Simulation summary

C24H32CuN4O6 in P-1 was studied in r2SCAN+rVV10, where its elastic stiffness constant C45 equals 2.6 GPa, its elastic stiffness constant C46 equals -3.1 GPa and its elastic stiffness constant C56 equals 0.8 GPa.